DFT results

[r²SCAN] rhombohedral AgInSe2 in R3m: computed bandgap energy = 0.00 eV [observed: AgInSe2 (chalcopyrite, I-42d): band gap 1.24 eV (300 K)]
[HSE12] rhombohedral MgLa2SnO6 in R-3: computed bandgap energy = 6.55 eV
[HISS] SrCo2N2 in I4/mcm, (100) surface, 6.0 Å film: computed bandgap energy = 1.03 eV
[r2SCAN+D3(BJ)] TiTaCu in P4/nmm, (100) surface, 8.0 Å film: computed bandgap energy = 0.00 eV
[HSE06] SrMgZn2Si2 in P-3m1, (11-20) surface, 8.4 Å film (remark: doubtful): computed bandgap energy = 0.26 eV
[HSE06] orthorhombic CaScHf2N4 in Imma, (110) face, film 11.4 angstroms in thickness: computed bandgap energy = 0.00 eV
[HSE06] rhombohedral Ca3Ni7SiGe in R3m: computed bandgap energy = 0.00 eV
[rVV10] trigonal NiTeS in P3m1, sheet, layer count 1: computed bandgap energy = 0.00 eV
[LDA] monoclinic Si2GeO6 in C2: computed bandgap energy = 4.82 eV
[r²SCAN] hexagonal Mg3Pt2PdGa3 in P-62m: computed bandgap energy = 0.00 eV
[WC] AuZn2Ga, (110) film, about 7 Å thick, with Ni for the outermost Au: computed bandgap energy = 0.00 eV
[r²SCAN] MoPd5 in Cmmm, (010) surface, 5.8 Å film: computed bandgap energy = 0.00 eV
[HSE06] MnNi5 in Cmmm, (100) surface, 7.0 Å film: computed bandgap energy = 0.00 eV
[GGA-PBEsol] hexagonal Y3IrAu2In3 in P-62m: computed bandgap energy = 0.00 eV
[HSE06] tetragonal Pt4Ag in I4/m, (101) face, film 9.9 angstroms in thickness: computed bandgap energy = 0.00 eV
[vdW-DF2] monoclinic Cd3Zn2S3Te2 in Cm, (010) face, film 6.3 angstroms in thickness: computed bandgap energy = 1.51 eV
[HSE06] orthorhombic B2NP in Pmn2_1, (100) face, film 10.0 angstroms in thickness: computed bandgap energy = 2.06 eV
[r²SCAN] HgSb2, (110) film, about 10 Å thick, with Bi for the outermost Sb: computed bandgap energy = 0.00 eV
[HSE06] Rb2AgBiCl6 in I4/m: computed bandgap energy = 3.26 eV
[GGA-PBEsol] rhombohedral TiNbMo4Ru2 in R-3m: computed bandgap energy = 0.00 eV
[HSE06+D3(BJ)] triclinic In2Sb2Se3Te3 in P1, sheet, 2 ML: computed bandgap energy = 0.00 eV
[r2SCANh] tetragonal FrLiTe in P4/nmm: computed bandgap energy = 2.87 eV
[OFR2] monoclinic Ta2W3Si10 in C2/m: computed bandgap energy = 0.00 eV
[HSE06] tetragonal Zr4GaSi in P4/mcc: computed bandgap energy = 0.00 eV